Computed values

## Rb2SrBeH6 (P-1)
DFT (r2SCAN) results
density ρ: 2.83 g/cc
energy above the convex hull of competing phases: 46 meV per atom
E_coh: 2.52 eV per atom

## manganese orthotitanate (Imma, No. 74)
r²SCAN+U results
bulk modulus K: 153 GPa

## RhPdSn (Pnma)
DFT (r2SCAN) results
enthalpy of formation: -0.5 eV per atom

## CrFeAs2 (Pnnm, No. 58)
DFT (r2SCAN) results
enthalpy of formation: -0.2 eV per atom

## TiVOsAl (F-43m, No. 216), double counting: fixed, kelvin: 600
r²SCAN+DMFT at 600 K with a fixed double counting, paramagnetic results
energy gap from paramagnetic DMFT: 0.0 eV
max. long-lived local moment mz (DMFT, PM phase): 1.95 μB
largest instantaneous local magnetic moment along one axis from DMFT: 2.54 μB

## TiTaFe4SnGe (P4/mmm), double counting: fixed, bands: pbesol, kelvin: 600
PBEsol+DMFT at 600 K with a fixed double counting, paramagnetic results
energy gap from paramagnetic DMFT: 0.0 eV
DMFT mass enhancement: 1.95
DMFT Sommerfeld coefficient Cel/T per formula unit: 39.3 mJ/(mol K²)
max. long-lived local moment mz (DMFT, PM phase): 0.53 μB
largest instantaneous local magnetic moment along one axis from DMFT: 1.76 μB

## V3BO6 (Pnma, No. 62)
r²SCAN+U results
V/N: 10 A^3/atom

## InOsO4 (I41md)
DFT (r2SCAN) results
density ρ: 8.63 g/cc
energy above the convex hull of competing phases: 28 meV per atom
E_coh: 5.02 eV per atom

## TiMn2Rh (Fm-3m)
DFT (r2SCAN) results
maximum atomic magnetic moment μ_max: 3.43 μB
net magnetization: 1.19 T
absolute spin polarisation at the Fermi level: 54 %
energy change from FM to the most stable non-FM ordering: 53 meV per magnetic atom

## TiNi3Sb4 (P3m1, No. 156)
r²SCAN+rVV10 results
computed electronic band gap: 0.0 eV

## Cu2Be (Fd-3m, No. 227)
DFT (r2SCAN) results
bulk modulus K: 147 GPa

## monoclinic lithium metavanadate (C2/c, No. 15)
DFT (r2SCAN) results
V/N: 12 A^3/atom

## Mg4CoNi (F-43m)
DFT (r2SCAN) results
density ρ: 3.48 g/cc
energy above the convex hull of competing phases: 79 meV per atom
E_coh: 2.69 eV per atom
D(EF): 0.48 per eV per atom

## Si2CO2 (P21, No. 4)
r²SCAN+rVV10 results
enthalpy of formation: -1.9 eV per atom

## GdV (P21/c, No. 14)
DFT (r2SCAN) results
density ρ: 7.19 g/cc
energy above the convex hull of competing phases: 61 meV per atom
E_coh: 4.29 eV per atom
D(EF): 0.96 per eV per atom

## FeMoO3 (P63/mmc, No. 194)
r²SCAN+U results
stabilisation energy of the lowest-energy order found (collinear or non-collinear) with respect to the candidate's own magnetic order: 0.0 meV per magnetic atom
noncollinear stabilization energy with the crystal structure held fixed: 2.2 meV per magnetic atom
E(lowest collinear) − E(noncollinear): 0.0 meV per magnetic atom
noncoplanar energy gain ΔE vs. the lowest collinear or coplanar spin arrangement: 0.0 meV per magnetic atom
stabilisation of the most favourable collinear or non-collinear magnetic structure with respect to FM: 162 meV per magnetic atom
net magnetization after relaxing the spin orientations: 0.00 T

## In3Te4Br (Cm, No. 8)
a photovoltaic cell's simulation (drift-diffusion, with HSE06's gap and AMSET on r²SCAN's bands) results
power conversion efficiency (PCE) under sunlight: 11.2 %
fill factor under solar illumination: 67 %
Jsc/Pin under sunlight: 330 mA/W
Voc (solar illumination): 0.51 V

## MnScO3 (P-1, No. 2)
r²SCAN+U results
enthalpy of formation: -2.9 eV per atom

## ordered Hg0.5Zn0.5F2 (C2/c, No. 15)
derived from G0W0@HSE06 results
ΔEg (G₀W₀ − HSE06): 1.79 eV

## LaMoO3 (Pnma), (001) surface
r²SCAN+U results
surface energy: 1.5 J/m²

## Zn2MoO5 (C2/c, No. 15)
DFT (r2SCAN) results
enthalpy of formation: -1.8 eV per atom

## Sr3P2 (Pnma)
DFT (r2SCAN) results
magnetization M: 0.0 μB/atom

## MoS2-type ReN2 (P63/mmc)
DFT (r2SCAN) results
V/N: 12 A^3/atom

## (1 1 3)-oriented Ni2Pd13 surface (P-1, No. 2)
DFT (r2SCAN) results
work function φ: 5.1 eV